DFT results

InGeF7 (P2_1) by r²SCAN → k²_max (thickness-shear mode) 2.0 %, maximum effective transverse piezoelectric stress constant of a clamped thin film 0.31 C/m², maximum piezoelectric energy-harvesting figure of merit (FOM) 1.2 GPa
Sr3Ga3Ge2TaO14 (P321) by r²SCAN → k²_max (thickness-shear mode) 3.0 %, maximum effective transverse piezoelectric stress constant of a clamped thin film 0.53 C/m², maximum piezoelectric energy-harvesting figure of merit (FOM) 2.7 GPa